Simulation summary

c-indium sesquioxide, Re-for-In substitution, most stable geometry for each charge state
functional: HSE
remark: the supercell may bias an open shell's anisotropy; not checked against measurements
ε(+3/+2) − E$_{VBM}$ at ΔV/V = -1.5% (hydrostatic): 1.465 eV
ε(+3/+2) − E$_{VBM}$ at ΔV/V = +1.5% (hydrostatic): 1.617 eV
E$_v$-referenced +3/+2 charge-state transition energy at -2% biaxial strain in the (001) plane, most favourable orientation: 1.433 eV
E$_v$-referenced +3/+2 charge-state transition energy at +2% biaxial strain in the (001) plane, most favourable orientation: 1.663 eV
thermodynamic transition level (+3/+2) relative to the valence band maximum, uniaxial stress along [110] giving -1% strain, energetically preferred orientation: 1.522 eV
thermodynamic transition level (+3/+2) relative to the valence band maximum, uniaxial stress along [110] giving +1% strain, energetically preferred orientation: 1.564 eV

diamond cubic Si in Fd-3m, Co on Si's site, in its lowest form at each charge
functional: HSE
ε(-1/-2) − E$_{VBM}$ at ΔV/V = -1.5% (hydrostatic): 0.941 eV
ε(-1/-2) − E$_{VBM}$ at ΔV/V = +1.5% (hydrostatic): 0.909 eV
thermodynamic transition level (-1/-2) relative to the valence band maximum, uniaxial stress along [110] giving -1% strain, energetically preferred orientation: 0.918 eV
thermodynamic transition level (-1/-2) relative to the valence band maximum, uniaxial stress along [110] giving +1% strain, energetically preferred orientation: 0.918 eV

4H-carborundum in P6$_3$mc, No. 186, complex of a F-for-C substitution and a vacancy on the C sublattice, most stable geometry for each charge state
functional: HSE
remark: its two charges lie on unlike sites or axes; a charge isn't stable at this strain; not checked against measurements
ε(+1/0) − E$_{VBM}$ at ΔV/V = -1.5% (hydrostatic): 2.241 eV
Fermi level above E$_V$ at which the stable charge state changes between +1 and 0, with -2% biaxial strain in the (001) plane: 2.549 eV
thermodynamic transition level (+1/0) relative to the valence band maximum, uniaxial stress along [100] giving -1% strain, energetically preferred orientation: 2.336 eV

anatase (titanium(IV) oxide), complex of a Mg-for-Ti substitution and a N-for-O substitution, most stable geometry for each charge state
functional: HSE
remark: the pair may not be bound; the supercell may bias an open shell's anisotropy; not checked against measurements
ε(0/-3) − E$_{VBM}$ at ΔV/V = -1.5% (hydrostatic): 2.424 eV
Fermi level above E$_V$ at which the stable charge state changes between 0 and -3, with -2% biaxial strain in the (001) plane: 2.560 eV
thermodynamic transition level (0/-3) relative to the valence band maximum, uniaxial stress along [100] giving -1% strain, energetically preferred orientation: 2.492 eV